DFT results

An Al dopant on a Si site (site 2 of 3) in Pt3VLa2Si4 (P-4m2) (1 out of 16) was studied in SevenNet-0 (machine-learned potential), where its ΔE_sub equals -0.25 eV.